N on O's site in amorphous In-Ga-Zn oxide (In:Ga:Zn = 1:1:2), at an O site originally bonded to Zn at 1.93 Å, Zn at 2.01 Å, In at 2.08 Å, Zn at 2.11 Å, Fermi level at the conduction band minimum, against ½N2 and ½O2 / DD-PBE0 (remark: a learned potential made the glass; not checked against measurements, and a related check on crystals missed; one site in one model) / formation energy of the defect in the +1 charge state 5.92 eV / formation energy of the defect in the -1 charge state 3.70 eV
MoCpCl adsorbed on Mo(110) / optB88-vdW//rev-vdW-DF2 (remark: the same calculation in rev-vdW-DF2 missed its lab check) / formation energy referenced to solid Mo and gas-phase CH4, HCl and H2 2.49 eV
BN adsorbed on Al/Sc-terminated Al3Sc(111) / RPBE//rev-vdW-DF2 (remark: the same calculation in rev-vdW-DF2 missed its lab check) / formation energy relative to BH3(g), NH3(g) and H2(g) -0.45 eV
Mo(PF3)5 adsorbate on Mo3Si(110), Si-terminated / rev-vdW-DF2 (remark: this method missed its lab check; a ligand is bound by another atom than usual) / formation energy referenced to solid Mo and gas-phase HF, PH3 and H2 -10.14 eV
one F atom replacing one O atom in a-InGaZnO4 at a reduced density of 4.75 g/cm³, arithmetic mean of 4 sites, each with 1 In and 1 Ga adjacent to the defect anion, EF at the CB edge, μ set by ½F2 and ½O2 / HSE06 (remark: a learned potential made the glass; not checked against measurements; some of its traps are shallow in r2SCAN, and may ionise in a larger cell) / formation energy of the defect in the -1 charge state -0.15 eV
Al(acac) adsorbed on Co(0001), acac: acetylacetonate / RPBE//rev-vdW-DF2 (remark: the same calculation in rev-vdW-DF2 missed its lab check) / formation energy referenced to solid Al and gas-phase CH4, H2O and H2 4.25 eV
Ni(NO) adsorbed on Si-terminated NiSi2(111) / optB88-vdW//rev-vdW-DF2 (remark: the same calculation in rev-vdW-DF2 missed its lab check) / formation energy referenced to solid Ni and gas-phase NH3, H2O and H2 2.46 eV
incoming H atom adsorbed on Ir(111) with 7.8 CO per nm² already on the surface, 1.03 nm² of surface per periodic cell / rev-vdW-DF2 (remark: this method missed its lab check on clean surfaces) / ΔEf (vs. H2(g)) -0.38 eV / adsorption energy penalty vs. the clean surface (positive = weaker binding) 0.12 eV